Q: What does rev-vdW-DF2 give for the reaction MoCl5(gas) + 5/2 CH3CH(CH3)OH(gas) ⟶ Mo(solid) + 5/2 CH3C(CH3)O(gas) + 5 HCl(gas) (remark: this method missed its lab check, putting depositions too far uphill)?
A: The electronic reaction energy ΔE_r is 2.50 eV, the free energy of reaction, ΔG_r, at 200 °C and a partial pressure of 1 bar for each gas is -0.86 eV, the free energy of reaction, ΔG_r, at 300 °C and a partial pressure of 1 bar for each gas is -1.43 eV and the free energy of reaction, ΔG_r, at 400 °C and a partial pressure of 1 bar for each gas is -2.01 eV.

Q: What does RPBE//rev-vdW-DF2 give for the reaction 3 Al(CH3)3(g) + 1/2 [RhCl3]2(g) + 3/2 H2(g) → Rh(s) + 3 Al(CH3)2Cl(g) + 3 CH4(g) (remark: this method missed its lab check, putting depositions too far uphill)?
A: The electronic reaction energy ΔE_r is -7.16 eV, the free energy of reaction, ΔG_r, at 200 °C and a partial pressure of 1 bar for each gas is -7.31 eV, the free energy of reaction, ΔG_r, at 300 °C and a partial pressure of 1 bar for each gas is -7.39 eV and the free energy of reaction, ΔG_r, at 400 °C and a partial pressure of 1 bar for each gas is -7.46 eV.

Task: estimate the r2SCAN+rVV10//rev-vdW-DF2 result for the reaction Ru(CH2CHCHCH2)(PhEt)(g) + 24 H2O(g) → Ru(s) + 12 CO2(g) + 32 H2(g) (PhEt: ethylbenzene) (remark: this method missed its lab check, putting depositions too far uphill).
Answer: electronic reaction energy ΔE_r 13.29 eV, free energy of reaction, ΔG_r, at 200 °C and a partial pressure of 1 bar for each gas -2.00 eV, free energy of reaction, ΔG_r, at 300 °C and a partial pressure of 1 bar for each gas -4.01 eV and free energy of reaction, ΔG_r, at 400 °C and a partial pressure of 1 bar for each gas -6.11 eV

Task: estimate the rev-vdW-DF2 result for the reaction Ir(acac)(CO)2(g) + 9/2 O2(g) → Ir(s) + 6 CO2(g) + CO(g) + 7/2 H2(g) (acac: acetylacetonate) (remark: this method missed its lab check, putting depositions too far uphill).
Answer: electronic reaction energy ΔE_r -16.91 eV, free energy of reaction, ΔG_r, at 200 °C and a partial pressure of 1 bar for each gas -20.35 eV, free energy of reaction, ΔG_r, at 300 °C and a partial pressure of 1 bar for each gas -20.94 eV and free energy of reaction, ΔG_r, at 400 °C and a partial pressure of 1 bar for each gas -21.53 eV

Task: estimate the r2SCAN+rVV10//rev-vdW-DF2 result for the reaction Ni(CH2CHCH2)Cp(g) + 2 SiH4(g) → NiSi2(s) + 8/5 CpH(g) + 21/5 H2(g) (remark: this method missed its lab check, putting depositions too far uphill).
Answer: electronic reaction energy ΔE_r -1.52 eV, free energy of reaction, ΔG_r, at 200 °C and a partial pressure of 1 bar for each gas -3.14 eV, free energy of reaction, ΔG_r, at 300 °C and a partial pressure of 1 bar for each gas -3.44 eV and free energy of reaction, ΔG_r, at 400 °C and a partial pressure of 1 bar for each gas -3.74 eV

Task: estimate the optB88-vdW//rev-vdW-DF2 result for the reaction 3 CoSi(s) + CoCp(CO)2(g) → 2 Co2Si(s) + SiO2(s) + 23/4 C(s) + 5/4 CH4(g) (remark: this method missed its lab check, putting depositions too far uphill).
Answer: electronic reaction energy ΔE_r -7.50 eV, free energy of reaction, ΔG_r, at 200 °C and a partial pressure of 1 bar for each gas -7.05 eV, free energy of reaction, ΔG_r, at 300 °C and a partial pressure of 1 bar for each gas -6.96 eV and free energy of reaction, ΔG_r, at 400 °C and a partial pressure of 1 bar for each gas -6.86 eV

Task: estimate the optB88-vdW//rev-vdW-DF2 result for the reaction Ti(N(CH3)2)4(g) + 4 SiH3Cl(g) → TiSi2(s) + 4 CH3NCH2(g) + 2 SiCl2(g) + 8 H2(g) (remark: this method missed its lab check, putting depositions too far uphill).
Answer: electronic reaction energy ΔE_r 7.69 eV, free energy of reaction, ΔG_r, at 200 °C and a partial pressure of 1 bar for each gas 1.20 eV, free energy of reaction, ΔG_r, at 300 °C and a partial pressure of 1 bar for each gas 0.04 eV and free energy of reaction, ΔG_r, at 400 °C and a partial pressure of 1 bar for each gas -1.12 eV